Calculated properties

When COOH adsorbed on PF₃-precovered Mo(110) with 3.6 PF₃ per nm² (in-plane cell area 1.12 nm²) is calculated with RPBE//rev-vdW-DF2 (remark: the same calculation in rev-vdW-DF2 missed its lab check on clean surfaces), the E_f [H₂O(g)/CH₄(g)/H₂(g) reference] is 1.32 eV and the ΔΔE_ads vs. clean surface (positive = weaker binding) is -0.22 eV.
We ran DFT-HSE06 on Ca on Zr's site next to Ta on Zr's site in monoclinic ZrO2 (space group P21/c) (charge -2, spin 1/2, about C1 symmetry, nucleus: O with 1 Ta at 2.03 Å and 2 Zr at 2.08 to 2.14 Å, 2.03 Å from the atom with the most spin) and found that its Fermi contact hyperfine coupling a_iso of ¹⁷O is 3.93 MHz, its A_dip(¹⁷O) (A∥ = A_iso + 2A_dip) is -2.87 MHz, its ¹⁷O nuclear quadrupole coupling e²Qq/h is -1.69 MHz, its asymmetry of the EFG tensor is 0.73, its Voronoi spin population of the atom is 0.034 electrons and its PAW-sphere s spin population of the atom is -0.001 electrons.
When polar orthorhombic (space group No. 29) Hf₀.₅Zr₀.₅O₂ co-substituted with La (6.25% of cation sites) and Ce (3.12% of cation sites) plus compensating O-site vacancies (1.56% of O sites) (no applied stress, one SQS realization with cell contents Zr₁₅Hf₁₄La₂CeO₆₃) is calculated with r2SCAN+rVV10, the mean Bader charge on Hf atoms is 2.73 e.
When the protonolysis reaction WHCl₄(g) + H₂(g) → WH₂Cl₃(g) + HCl(g) is calculated with transition-state theory with Eckart tunneling on r2SCAN-D4//ωB97X-D3(BJ) (ωB97X-V for some structures) (remark: the same calculation in ωB97M-V missed its lab check on rates; strong spin-orbit coupling is left out), the log₁₀ of the rate coefficient in cm³ molecule⁻¹ s⁻¹ at 100 °C in the high-pressure limit is -23.6, the log₁₀ of the rate coefficient in cm³ molecule⁻¹ s⁻¹ at 200 °C in the high-pressure limit is -21.2, the log₁₀ of the rate coefficient in cm³ molecule⁻¹ s⁻¹ at 300 °C in the high-pressure limit is -19.5 and the log₁₀ of the rate coefficient in cm³ molecule⁻¹ s⁻¹ at 400 °C in the high-pressure limit is -18.4.